DFT results

DFT-r2SCAN run on NaNi17CuIn36Sn5 in P1 finished: signed distance to the hull of all other phases (positive above) = 28 meV/atom, DOS at the Fermi level = 0.19 per eV per atom
DFT-r2SCAN run on AlLiSi2N4 in Pbca finished: theoretical density = 3.10 g/cm3, signed distance to the hull of all other phases (positive above) = 101 meV/atom, cohesive energy Ec = 5.51 eV per atom